Simulation summary

We ran r2SCAN+rVV10 on SnS in P41212 and found that its calculated density is 5.18 g/cm^3, its E$_{compound}$ − E$_{competing}$ phases is 16 meV per atom and its cohesion energy is 3.78 eV atom⁻¹. Experiment gives SnS (Pnma) a density of 5.08 g/cm³ (288 to 298 K) and a cohesive energy of 682 kJ/mol (heats of formation).